Simulation summary

Crystal, Space group, System, expt., Theory, Remark, Surface energy per unit area [J/m^2]
Nb(111) slab, -, film thickness 5.6 Å, "Nb (Im-3m): mean surface energy 2.1 J/m² (high temperature, near melting point)", r²SCAN, doubtful: it includes the strain energy of another functional's geometry, 2.51
TiMoC, P3m1, "(11-20) surface, 4.5 Å film", -, GGA-PBE, -, 2.93
delafossite CuInO2, R-3m, "(10-10) surface, 3.8 Å film", -, GGA-PBEsol, -, 1.16
ordered Hf0.5Ti0.5Se2(010) slab, P2_1/m, film thickness 7.7 Å, -, r²SCAN, -, 0.43
Au3Cu, Pm-3m, "(111) surface, 6.9 Å film", -, CHGNet 0.3.0 (machine-learned potential), -, 0.40
ZnWO4, P2/c, "(001) surface, 7.4 Å film", -, PET-OMat-S (machine-learned potential), -, 1.11
cotunnite-type ZrO2(001) slab, Pnma, film thickness 12.9 Å, "ZrO2 (monoclinic, P21/c): mean surface energy 3.4 J/m² (surface enthalpy, anhydrous surface, averaged over facets, calorimetry on nanoparticles)", r²SCAN, doubtful: it includes the strain energy of another functional's geometry, 1.26
Mg5ZnO6(10-10) slab, P31m, film thickness 14.9 Å, -, GGA-PBE, -, 1.34
theta-Al2O3(100) slab, -, film thickness 5.8 Å, Al2O3 (phase not stated): mean surface energy 0.905 J/m² (polycrystal), MACE-MPA-0+D3(BJ) (machine-learned potential), -, 0.91
CoPd(11-20) slab, R-3m, film thickness 6.7 Å, -, PET-OMat-S (machine-learned potential), -, 1.69
Mg2Sn(10-10) slab, P-62m, film thickness 9.7 Å, -, PET-MAD-S 1.6 (machine-learned potential), -, 0.57
CaFe2PAs, I4mm, "(100) surface, 7.7 Å film", -, GGA-PBEsol, -, 1.85
HfZrO4, Pmmn, "(010) surface, 5.4 Å film", -, GGA-PBEsol, -, 1.82
ordered In0.5Ga0.5Bi(001) slab, P-4m2, film thickness 19.1 Å, -, PBE+D3(BJ), doubtful: it includes the strain energy of another functional's geometry, 0.47
PbI2(001) slab, P4_2/mnm, film thickness 11.8 Å, -, GGA-PBE, doubtful: it includes the strain energy of another functional's geometry, 0.14
LaNi2P2, I4/mmm, "(100) surface, 8.0 Å film", -, GGA-PBEsol, doubtful: it includes the strain energy of another functional's geometry, 1.42
NaS2(110) slab, I-42d, film thickness 3.4 Å, -, optB88-vdW, doubtful: it includes the strain energy of another functional's geometry, 0.42
GaAlN2, P3m1, "(11-20) surface, 9.4 Å film", -, GGA-PBEsol, -, 2.13
C2Si(11-20) slab, P3m1, film thickness 5.9 Å, -, SCAN, doubtful: it includes the strain energy of another functional's geometry, 1.60
Ti2ZrCN2(110) slab, I4mm, film thickness 8.7 Å, -, LDA, doubtful: it includes the strain energy of another functional's geometry, 1.74
β-InGaO3(100) slab, -, film thickness 6.4 Å, -, PET-MAD-S 1.6 (machine-learned potential), -, 0.55
CoNiSi4, P4/mmm, "(101) surface, 6.2 Å film", -, GGA-PBEsol, doubtful: it includes the strain energy of another functional's geometry, 1.48
NbPS, Immm, "(001) surface, 6.0 Å film", -, r²SCAN, -, 1.47
rock-salt NbC(001) slab, Fm-3m, film thickness 6.7 Å, NbC (Fm-3m): mean surface energy 2.35 J/m², r²SCAN, doubtful: it includes the strain energy of another functional's geometry, 1.54
ordered ZnS0.5Se0.5(10-10) slab, P6_3mc, film thickness 3.4 Å, -, GGA-PBE, -, 0.24
ordered Cd0.5Zn0.5O(11-20) slab, P3m1, film thickness 5.1 Å, -, GGA-PBEsol, -, 0.81
AgO4I(100) slab, I-42m, film thickness 13.0 Å, -, GGA-PBEsol, -, 0.12
ordered ZnS0.4Se0.4Te0.2(100) slab, Imm2, film thickness 6.0 Å, -, GGA-PBE, doubtful: it includes the strain energy of another functional's geometry, 0.44
TaNbC, P3m1, "(11-20) surface, 4.7 Å film", -, GGA-PBEsol, -, 3.49
CeSi(010) slab, Pnma, film thickness 5.8 Å, -, GGA-PBEsol, -, 1.22
HfZr2N3, I4/mmm, "(001) surface, 20.6 Å film", -, GGA-PBE, -, 1.44
ordered Mg0.5Cd0.25Zn0.25O(010) slab, Amm2, film thickness 12.0 Å, -, PBE+D3, doubtful: it includes the strain energy of another functional's geometry, 1.12